Computed values

Task: estimate the DFT (PBEsol) result for HfZr2PbO8 (I-42m) (remark: doubtful: the cell and its end members may not have kept one structure).
Answer: mixing energy relative to Zr3PbO8 and Hf3PbO8 in the I-42m structure -1.211 meV/atom